Calculated properties

We ran SOGGA on Nb2VMn3 (space group P4/mmm) (+3% biaxial strain in the (110) plane) and found that its computed band gap is 0.00 eV.
When SbInTe3 (space group P21/m) is calculated with DFT (PBEsol), the formation energy is -0.18 eV per atom.
We ran SevenNet-0+D3(BJ) (machine-learned potential) on Ti2S4Br3Cl (space group P1) (remark: without LO-TO splitting) and found that its highest zone-center phonon frequency is 565 cm⁻¹.
We ran HISS on Pd2CaPAs (space group I4mm) and found that its computed band gap is 0.00 eV.
When Mg2SnGeN4 (space group Pmn21) (-0.5% uniaxial strain along [100]) is calculated with PET-OMat-S+D3(BJ) (machine-learned potential), the energy relative to the unstrained cell is 0.229 meV/atom and the uniaxial stress, positive in tension is -1.151 GPa.
We ran DFT (r2SCAN) on the molybdenum phosphide Mo2P3 (space group P-6m2) (+1.5% isotropic strain within the (0001) plane) and found that its density of states within about 0.2 eV of the Fermi level is 0.188 states/eV per atom, its energy relative to the unstrained cell is 6.175 meV/atom and its mean in-plane stress, positive in tension is 4.071 GPa.
When NiAsS (space group Pmn21) is calculated with DFT (PBEsol), the elastic Debye temperature is 413.2 K.
We ran rVV10 on Al2Zn2Se3Te2 (space group P-3m1) and found that its shear modulus (Hill average) is 17.72 GPa, its Young's modulus (Hill average) is 45.78 GPa, its elastic constant C11 is 76.84 GPa, its elastic constant C12 is 31.90 GPa and its elastic constant C13 is 15.33 GPa.